Q: What does DFT (r2SCAN) give for Sr2NiIrIn4 (Amm2)?
A: The ε′(633 nm) is -2.6 and the imaginary dielectric function ε_2(633 nm) is 14.

Q: What does DFT (r2SCAN) give for tetragonal ordered BaPd₂Sb₁.₅P₀.₅ (P4̄m2)?
A: The ε′(633 nm) is -5.3 and the imaginary dielectric function ε_2(633 nm) is 7.9.